We ran r2SCAN meta-GGA on a C–La defect pair (C_O–La_Zr) in monoclinic zirconium(IV) oxide [P21/c] (in its lowest form at each charge) (remark: not checked against measurements) and found that its relaxation volume in charge state -1 with the Fermi level at the valence band maximum is 17.4 Å^3, its relaxation volume (charge state -1, electron reservoir at the CBM) is 17.2 Å^3, its biaxial strain coefficient of the formation energy ((001) plane, tensile strain positive) in charge state -1, Fermi energy at the valence-band maximum is -279 meV/% and its strain sensitivity of the charged-state formation energy at the VBM, q = -1, uniaxial tensile stress along [100], signed per unit tensile strain is -68 meV/%. When a Hf–Si defect pair (Hf_Al–Si_Al) in aluminium nitride (AlN) (in its lowest form at each charge) is calculated with HSE06 hybrid DFT (remark: not checked against measurements), the V_rel (q = 0) is 7.8 Å^3, the formation energy sensitivity to equibiaxial tensile strain in the (001) plane for the defect with charge 0, ∂E_form/∂ε is -138 meV/%, the strain derivative of the defect formation energy for uniaxial stress along [100] (tensile strain positive), charge state 0, minimum over defect orientations is -75 meV/% and the maximum ∂E_form/∂ε over orientations, uniaxial tension along [100] with lateral relaxation, charge state 0 is -17 meV/%. We ran r2SCAN meta-GGA on interstitial O next to a vacancy of Al in Zr3Al [Pm-3m] and found that its defect relaxation volume (216-site supercell) is 1.5 Å^3, its d_min(defect–Al) is 2.01 angstrom, its O defect to vacant-site-center distance is 2.38 angstrom and its Q_Bader(O), defect atom is -1.60 e. We ran HSE06 hybrid DFT on a La–Si defect pair (La_Al–Si_Al) in corundum (aluminum(III) oxide) (in its lowest form at each charge) (remark: not checked against measurements) and found that its relaxation volume in charge state +1 with the Fermi level at the valence band maximum is 14.7 Å^3, its relaxation volume (charge state +1, electron reservoir at the CBM) is 22.9 Å^3, its biaxial strain coefficient of the formation energy ((001) plane, tensile strain positive) in charge state +1, Fermi energy at the valence-band maximum is -427 meV/% and its strain sensitivity of the charged-state formation energy at the VBM, q = +1, uniaxial tensile stress along [100], signed per unit tensile strain is -150 meV/%.